{"compound": "α-aluminum(III) oxide", "system": "lithium at the aluminum position, q = -2", "method": "PBEsol", "on-site force constant of Li along the softest direction [eV/Å²]": 4.1, "middle eigenvalue of the on-site force-constant matrix of Li [eV/Å²]": 6.5, "largest eigenvalue of the on-site force-constant matrix of Li [eV/Å²]": 6.5}
{"compound": "ZnInGaO4", "space_group": "R3m", "system": "interstitial Li, ordered model, charge +1", "method": "PBEsol", "on-site force constant of Li along the softest direction [eV/Å²]": 3.8, "middle eigenvalue of the on-site force-constant matrix of Li [eV/Å²]": 4.6, "largest eigenvalue of the on-site force-constant matrix of Li [eV/Å²]": 5.0}